Simulation summary

With r2SCAN, with a core hole, we obtain for NiRhIr in Imm2 (element: Ni) a mean Ni 2p3/2 BE (with core hole) of 852.19 eV and a largest Ni 2p3/2 core-level shift between any two sites of 0.00 eV.

With r2SCAN, with a core hole, we obtain for CeNi2 in Fd-3m a mean Ni 2p3/2 BE (with core hole) of 852.60 eV and a largest Ni 2p3/2 core-level shift between any two sites of 0.00 eV.

Calculations on Tm4Ni2InGe4 in C2/m with r2SCAN, with a core hole yield a mean Ni 2p3/2 BE (with core hole) of 852.52 eV and a largest Ni 2p3/2 core-level shift between any two sites of 0.00 eV.

With r2SCAN, with a core hole, we obtain for epsilon-Ni3N (element: Ni) a mean Ni 2p3/2 BE (with core hole) of 852.44 eV and a largest Ni 2p3/2 core-level shift between any two sites of 0.00 eV.

With r2SCAN, with a core hole, we obtain for NiCuAu2 in P4/mmm (element: Ni) a mean Ni 2p3/2 BE (with core hole) of 851.38 eV and a largest Ni 2p3/2 core-level shift between any two sites of 0.00 eV.

Calculations on Hf2NiRh5 in P4/mmm (element: Ni) with r2SCAN, with a core hole yield a mean Ni 2p3/2 BE (with core hole) of 852.03 eV and a largest Ni 2p3/2 core-level shift between any two sites of 0.00 eV.

With r2SCAN, with a core hole, we obtain for LaNi2 in I41/amd (element: Ni) a mean Ni 2p3/2 BE (with core hole) of 852.09 eV and a largest Ni 2p3/2 core-level shift between any two sites of 0.00 eV.

With r2SCAN, with a core hole, we obtain for LaNi2Bi2 in P4/nmm (element: Ni) a mean Ni 2p3/2 BE (with core hole) of 852.11 eV and a largest Ni 2p3/2 core-level shift between any two sites of 0.28 eV.